Ru2TiGa (P4/mmm)
functional: DFT-r2SCAN
nearest-neighbour bond length d(Ru–Ga): 2.61 Å
nearest-neighbour bond length d(Ru–Ti): 2.64 Å

Ca2LaPt3 (Cmmm, no. 65)
functional: DFT-r2SCAN
nearest-neighbour bond length d(Ca–Pt): 3.03 Å
nearest-neighbour bond length d(La–Pt): 3.03 Å

Hf2AgZn16 (R3m, no. 160)
functional: DFT-r2SCAN
Zn–Zn nearest-neighbor distance: 2.45 Å
nearest-neighbour bond length d(Ag–Zn): 2.65 Å
nearest-neighbour bond length d(Hf–Zn): 2.92 Å

Cu2Sc2Ge4O13 (P21/m)
functional: DFT-r2SCAN
nearest-neighbour bond length d(Ge–O): 1.72 Å
nearest-neighbour bond length d(Cu–O): 1.93 Å
nearest-neighbour bond length d(Sc–O): 2.07 Å

BaAlSi (Pnma, no. 62)
functional: DFT-r2SCAN
nearest-neighbour bond length d(Al–Si): 2.51 Å
nearest-neighbour bond length d(Ba–Si): 3.39 Å

Pd2PtPb (P4/mmm)
functional: DFT-r2SCAN
Pd–Pd nearest-neighbor distance: 2.88 Å
nearest-neighbour bond length d(Pt–Pb): 2.88 Å

C17H17NO2S (P21, no. 4)
functional: r2SCAN+rVV10
nearest-neighbour bond length d(H–O): 0.98 Å
nearest-neighbour bond length d(H–N): 1.02 Å
nearest-neighbour bond length d(C–H): 1.08 Å
nearest-neighbour bond length d(C–O): 1.24 Å
C–C nearest-neighbor distance: 1.39 Å
nearest-neighbour bond length d(C–S): 1.77 Å

Cs4CdCl6 (R-3c, no. 167)
functional: r2SCAN+rVV10
nearest-neighbour bond length d(Cd–Cl): 2.67 Å
nearest-neighbour bond length d(Cs–Cl): 3.36 Å